Computed values

AuInAt4 (I-4, No. 82) was studied in r2SCAN (remark: without LO-TO splitting), where its highest-frequency Γ mode without LO–TO splitting equals 150 cm⁻¹. Within r2SCAN, ordered Cd0.8Zn0.2S0.6Se0.4 (R3m, No. 160) (remark: without LO-TO splitting) is found to have a highest-frequency Γ mode without LO–TO splitting of 318 cm⁻¹. Within PET-OMAD-S (machine-learned potential), Zn2PBr (P-4m2) (remark: without LO-TO splitting) is found to have a highest-frequency Γ mode without LO–TO splitting of 396 cm⁻¹. Within PBEsol, Ru2MnGa (Fm-3m, No. 225) (fixed Co2MnGa cell) (remark: without LO-TO splitting) is found to have a highest-frequency Γ mode without LO–TO splitting of 321 cm⁻¹. Within r2SCAN, ordered Sn0.25Ge1.75Pb (P3m1, No. 156) (remark: without LO-TO splitting) is found to have a highest-frequency Γ mode without LO–TO splitting of 242 cm⁻¹. Within HSE06, VMo2Mn (F-43m, No. 216) (remark: without LO-TO splitting) is found to have a highest-frequency Γ mode without LO–TO splitting of 278 cm⁻¹. LaPd2Si (R-3m, No. 166) was studied in PET-OMAD-S (machine-learned potential) (remark: without LO-TO splitting), where its highest-frequency Γ mode without LO–TO splitting equals 296 cm⁻¹. Within r2SCAN, Rb2PdF5 (P4/mmm, No. 123) (-1.2% (100) biaxial strain) (remark: without LO-TO splitting) is found to have a highest-frequency Γ mode without LO–TO splitting of 559 cm⁻¹. Within PBEsol, Ru2PtIn (I4/mmm, No. 139) (remark: without LO-TO splitting) is found to have a highest-frequency Γ mode without LO–TO splitting of 238 cm⁻¹. Within r2SCAN, YAl3O6 (R3, No. 146) (uniaxial strain ∥ [0001]: +1.5%) (remark: without LO-TO splitting) is found to have a highest-frequency Γ mode without LO–TO splitting of 758 cm⁻¹. C15 LaMg2 (Fd-3m) was studied in SevenNet-0 (machine-learned potential) (remark: without LO-TO splitting), where its highest-frequency Γ mode without LO–TO splitting equals 216 cm⁻¹. Within r2SCAN+D3(BJ)-ATM, AgTlI4 (I-4) (at 3 GPa) (remark: without LO-TO splitting) is found to have a highest-frequency Γ mode without LO–TO splitting of 153 cm⁻¹. Within PBEsol, CaAg2Ge2 (I4/mmm, No. 139) (remark: without LO-TO splitting) is found to have a highest-frequency Γ mode without LO–TO splitting of 261 cm⁻¹. Within HSE06, NbIr3 (P63/mmc, No. 194) (fixed WIr3 cell) (remark: without LO-TO splitting) is found to have a highest-frequency Γ mode without LO–TO splitting of 239 cm⁻¹. Zr2Si (I4/mcm, No. 140) (+0.8% (001) biaxial strain) was studied in HSE06 (remark: without LO-TO splitting), where its highest-frequency Γ mode without LO–TO splitting equals 333 cm⁻¹. TaRuGe (P-6m2, No. 187) was studied in PBEsol (remark: without LO-TO splitting), where its highest-frequency Γ mode without LO–TO splitting equals 278 cm⁻¹. Within PBEsol, Ti2NbAlC2 (P63mc, No. 186) (remark: without LO-TO splitting) is found to have a highest-frequency Γ mode without LO–TO splitting of 670 cm⁻¹. Ba2Cu3AgO4 (C2/m, No. 12) (uniaxial strain ∥ [010]: -2%) was studied in r2SCAN (remark: without LO-TO splitting), where its highest-frequency Γ mode without LO–TO splitting equals 616 cm⁻¹. Al2PtPd (P4/mmm, No. 123) was studied in PBEsol (remark: without LO-TO splitting), where its highest-frequency Γ mode without LO–TO splitting equals 345 cm⁻¹. Within PET-MAD-S 1.6 (machine-learned potential), GaAlO2 (R-3m) (remark: without LO-TO splitting) is found to have a highest-frequency Γ mode without LO–TO splitting of 778 cm⁻¹. Ca2YS3 (P-3m1) (+3% uniaxial strain along [0001]) was studied in PET-OMat-S (machine-learned potential) (remark: without LO-TO splitting), where its highest-frequency Γ mode without LO–TO splitting equals 288 cm⁻¹. In3GaP3As (Pm) (at 4 GPa) was studied in PET-MAD-S 1.6 (machine-learned potential) (remark: without LO-TO splitting), where its highest-frequency Γ mode without LO–TO splitting equals 368 cm⁻¹. VGaF6 (R-3) (+1.5% biaxial strain in the (0001) plane) was studied in HSE12s (remark: without LO-TO splitting), where its highest-frequency Γ mode without LO–TO splitting equals 694 cm⁻¹. MgHgGe2As4 (I-4) (+2.4% uniaxial strain along [001]) was studied in PET-OMAD-S (machine-learned potential) (remark: without LO-TO splitting), where its highest-frequency Γ mode without LO–TO splitting equals 286 cm⁻¹. Within PET-OMAD-S (machine-learned potential), CaZn2In (Fm-3m, No. 225) (remark: without LO-TO splitting) is found to have a highest-frequency Γ mode without LO–TO splitting of 212 cm⁻¹. Within rVV10, TiSn2S3Se3 (P3m1, No. 156) (fixed ZrSn2S3Se3 cell) (remark: without LO-TO splitting) is found to have a highest-frequency Γ mode without LO–TO splitting of 303 cm⁻¹. AgLi4NBr2 (R-3m, No. 166) was studied in PBEsol (remark: without LO-TO splitting), where its highest-frequency Γ mode without LO–TO splitting equals 654 cm⁻¹. Sc3HgGa2 (P4/mmm, No. 123) was studied in PBEsol (remark: without LO-TO splitting), where its highest-frequency Γ mode without LO–TO splitting equals 226 cm⁻¹. Within PBEsol, Pd6Au2CdAg3 (I4mm) (remark: without LO-TO splitting) is found to have a highest-frequency Γ mode without LO–TO splitting of 203 cm⁻¹. TlScF6 (R-3, No. 148) (at 10 GPa) was studied in HISS (remark: without LO-TO splitting), where its highest-frequency Γ mode without LO–TO splitting equals 626 cm⁻¹. Within PBEsol, Na4H2ClBr (P2/m) (at 6 GPa) (remark: without LO-TO splitting) is found to have a highest-frequency Γ mode without LO–TO splitting of 823 cm⁻¹. NbMo2 (Fd-3m, No. 227) was studied in PBEsol (remark: without LO-TO splitting), where its highest-frequency Γ mode without LO–TO splitting equals 366 cm⁻¹.